r2SCAN+rVV10 run on H-terminated Si(110), reaction GaCH3(g) + H* → GaH(CH3)* (insertion in a surface bond) at a surface Si atom, A_cell = 1.25 nm² finished: TS bond length of the new Ga-Si bond = 2.36 Å, TS bond length of the new Ga-H bond = 1.83 Å, saddle-point distance R(Si···H) of the bond broken in the reaction = 1.84 Å